When the product-side complex on the gas-phase ligand-exchange pathway from TaCl5 + In(CH3)3 to Ta(CH3)Cl4 + In(CH3)2Cl (spin singlet) is calculated with ωB97X-D3(BJ), the In-Cl internuclear distance for the bond formed in going from reactants to products is 2.55 angstrom and the In–Cl Mayer BO (bond made in the reaction) is 0.45. When an intermediate of the gas-phase ligand exchange InCl3 + BBr3 → InBrCl2 + BBr2Cl (singlet, with both the old and the new bonds) is calculated with ωB97X-D3(BJ), the r_In–Cl (bond cleaved in the reaction) is 2.51 angstrom, the Mayer bond order for the indium–chlorine bond that undergoes cleavage in the reaction is 0.48, the r_B–Br (bond cleaved in the reaction) is 2.15 angstrom, the Mayer bond order for the boron–bromine bond that undergoes cleavage in the reaction is 0.82, the In-Br internuclear distance for the bond formed in going from reactants to products is 2.57 angstrom and the In–Br Mayer BO (bond made in the reaction) is 0.58. When the abstraction reaction InCl3 + GeH3 → InCl2 + GeH3Cl in the gas phase is calculated with ωB97X-D3(BJ), the reacting In-Cl bond length in reactant 1 is 2.28 angstrom, the Mayer bond order in reactant 1 of the In–Cl bond involved in the reaction is 1.06 and the Hirshfeld stockholder charge of the first reactant's indium atom is 0.67 e.